crystal; space group; system; theory; ⁶⁷Zn quadrupolar coupling constant C_Q [MHz]; Voronoi atomic spin population ρ [electrons]
wurtzite ZnO; P63mc; Ga on Zn's site next to a vacancy of Zn, charge +1, spin 1, about Cs symmetry, nucleus: Zn with 4 O at 1.94 to 2.00 Å, 2.0 Å from the atom with the most spin, mean of 2 alike, the lower in isotropic coupling's size of 2 such; DD-PBE0 on HSE06 geometries; 17.0; 0.006